Computed values

Ta2Pd (Fmmm) by PBEsol+DMFT => largest local d moment surviving at long times in the paramagnet 0.017 μB, largest equal-time local magnetic moment of any d shell 0.795 μB, quasiparticle mass enhancement 1.005
LaBiFe2O6 (No. 155) by PBEsol+DMFT => largest local d moment surviving at long times in the paramagnet 4.654 μB, largest equal-time local magnetic moment of any d shell 4.685 μB
V2ZrS5Te (P3m1), on the lattice of V2MoS5Te by PBEsol+DMFT => largest local d moment surviving at long times in the paramagnet 0.643 μB, largest equal-time local magnetic moment of any d shell 1.910 μB, quasiparticle mass enhancement 1.538
Sc2NbSiO7 (No. 8), lattice parameters set to Sc2NbVO7 values by PBEsol+DMFT => largest local d moment surviving at long times in the paramagnet 0.763 μB, largest equal-time local magnetic moment of any d shell 1.488 μB
Ti2W2C3 (No. 139) by PBEsol+DMFT => largest local d moment surviving at long times in the paramagnet 0.127 μB, largest equal-time local magnetic moment of any d shell 1.568 μB, quasiparticle mass enhancement 1.097
half-Heusler TiPtGe by PBEsol+DMFT => largest local d moment surviving at long times in the paramagnet 0.023 μB, largest equal-time local magnetic moment of any d shell 1.573 μB
TaCo2B4 (No. 71) by PBEsol+DMFT => largest local d moment surviving at long times in the paramagnet 0.097 μB, largest equal-time local magnetic moment of any d shell 1.416 μB, quasiparticle mass enhancement 1.232
Fe2IrAu (No. 12) by PBEsol+DMFT => largest local d moment surviving at long times in the paramagnet 2.593 μB, largest equal-time local magnetic moment of any d shell 2.812 μB
orthorhombic CuGeO3 (No. 51), -0.5% uniaxial strain parallel to [010] by PBEsol+DMFT (remark: not the ground state) => largest local d moment surviving at long times in the paramagnet 0.860 μB, largest equal-time local magnetic moment of any d shell 0.940 μB
MoSn3S7Se (No. 156) by PBEsol+DMFT => largest local d moment surviving at long times in the paramagnet 0.742 μB, largest equal-time local magnetic moment of any d shell 1.995 μB, quasiparticle mass enhancement 1.643
MnPbO3 (R-3) by PBEsol+DMFT => largest local d moment surviving at long times in the paramagnet 2.930 μB, largest equal-time local magnetic moment of any d shell 3.127 μB
Pd5Al3 (No. 65) by PBEsol+DMFT => largest local d moment surviving at long times in the paramagnet 0.015 μB, largest equal-time local magnetic moment of any d shell 0.690 μB, quasiparticle mass enhancement 1.019
ZrTiSe3Te (No. 156) by PBEsol+DMFT => largest local d moment surviving at long times in the paramagnet 0.079 μB, largest equal-time local magnetic moment of any d shell 1.498 μB, quasiparticle mass enhancement 1.098
VCo (No. 221) by PBEsol+DMFT => largest local d moment surviving at long times in the paramagnet 0.826 μB, largest equal-time local magnetic moment of any d shell 1.985 μB, quasiparticle mass enhancement 2.233
La2NiAg (No. 123) by PBEsol+DMFT => largest local d moment surviving at long times in the paramagnet 0.104 μB, largest equal-time local magnetic moment of any d shell 1.036 μB, quasiparticle mass enhancement 1.121
TaRuN2 (No. 25) by PBEsol+DMFT => largest local d moment surviving at long times in the paramagnet 0.126 μB, largest equal-time local magnetic moment of any d shell 1.559 μB, quasiparticle mass enhancement 1.175